DFT results

Compound & Case & Theory & Mixing energy relative to isostructural MgCdCl$_4$ and MgCdI$_4$ sheets [meV/atom] \\
\hline
ordered Mg$_{0.5}$Cd$_{0.5}$I$_{1.5}$Cl$_{0.5}$ & isolated sheet & DFT-PBEsol & 6.984 \\